At the DFT-LDA level, pyrite-type SiP2 (Pa-3) shows an enthalpy of formation of -0.22 eV atom⁻¹. In the lab, PbWO4 (I41/a) shows a formation enthalpy of -268.1 kcal/mol (stolzite). At the r2SCAN+D3 level, scheelite-type PbWO4 (I41/a) (remark: D3 may have made this false) shows an enthalpy of formation of -2.10 eV atom⁻¹. Experiment gives BeS (F-43m) a formation enthalpy of -56.1 kcal/mol (298 K). At the optB88-vdW level, zinc-blende BeS (F-43m) shows an enthalpy of formation of -1.24 eV atom⁻¹. Measurements on Ba(IO3)2·H2O (C2/c) find a formation enthalpy of -1.155 eV/atom (monoclinic, 298 K). At the vdW-DF2 level, Ba(IO3)2·H2O (C2/c) shows an enthalpy of formation of -1.15 eV atom⁻¹. At the rVV10 level, Tl3AsSe3 (R3m) shows an enthalpy of formation of -0.30 eV atom⁻¹. According to r2SCAN+rVV10, corrected for spin-orbit coupling, CsSbS2 (P21/c) has an enthalpy of formation of -0.89 eV atom⁻¹. In experiments on K2O2 (Cmce), the formation enthalpy is -494.1 kJ/mol (298.15 K). According to revTPSS, K2O2 (Cmce) has an enthalpy of formation of -1.07 eV atom⁻¹. Measurements on Co3O4 (Fd-3m) find a formation enthalpy of -1.319 eV/atom. At the PBE0 level, spinel Co3O4 shows an enthalpy of formation of -1.47 eV atom⁻¹.